TaMo2 (Cmme) | OFR2 | near-Fermi-level density of states (DOS, window half-width ≈ 0.2 eV) 0.558 states/eV per atom
Ga2AlN2Sb (#8) | r²SCAN+SOC | near-Fermi-level density of states (DOS, window half-width ≈ 0.4 eV) 0.172 states/eV per atom
AgYAl (#194) | r²SCAN | volume per atom 21.6 A^3/atom
CsGeTeS2 (#1) | GGA-PBEsol (remark: doubtful) | static dielectric constant ε_0 12.1
CdZn3SeTe3 (#25), cell parameters taken from MgZn3SeTe3 | GGA-PBEsol | calculated band-gap energy 0.96 eV
In3AlP3As (#160) | SOGGA | ΔH_f -0.21 eV/atom
Si2Se3 (#166) | SCAN (remark: doubtful: it includes the strain energy of another functional's geometry) | ΔH_f -0.17 eV/atom
InAl5As3Sb3 (P3m1), -1% biaxial strain in the (11-20) plane | TASK | calculated band-gap energy 1.55 eV
BeZn2CdTe4 (#111) | r²SCAN | volume per atom 28.6 A^3/atom
WNi3 (#221) | revTPSS | near-Fermi-level density of states (DOS, window half-width ≈ 0.2 eV) 1.371 states/eV per atom | average Fermi velocity 1.864 10⁵ m/s | spin polarization near the Fermi level 48.87 % | largest local magnetic moment (spin contribution) 0.682 μB
BaSr3S4 (#123) | GGA-PBEsol | second-order elastic constant C13 18.15 GPa | second-order elastic constant C33 116.9 GPa | second-order elastic constant C44 23.28 GPa | ν (Hill average) 0.244 | longitudinal sound velocity v_l (polycrystalline) 4.878 km/s | aggregate shear-wave velocity V_S 2.839 km/s
Hf3In3Al2 (#189) | r²SCAN | near-Fermi-level density of states (DOS, window half-width ≈ 0.2 eV) 0.501 states/eV per atom